Compound	Symmetry	System	Theory	Remark	Magnetic moment [μB/atom]
vanadium molybdenum oxide (V2MoO6)	P-31m	fixed Nb2MoO6 cell	DFT (PBEsol)	-	0.44
Mn-Co-Pd compound Mn2CoPd3	Cmmm	-	optB88-vdW	-	1.70
Fe-Ir compound Fe5Ir4	I4/mmm	-	hybrid DFT (HSE06)	not the ground state	1.78
C10H10FeN4O10	P-1	at p = 3 GPa	optB88-vdW	-	0.11
Ca2CrO3Br	P4/nmm	-	HSE06+D3(BJ)	not the ground state	0.43
PdCo2B	Cmcm	-	GAM	-	0.73
manganese rhodium chloride (MnRhCl6)	C2	up-up-down magnetic order	DFT (PBEsol)	-	0.17
Mn-Zn-Ga compound Mn5ZnGa4	P4/mmm	+1.6% equibiaxial strain in (001)	DFT (r2SCAN)	-	1.40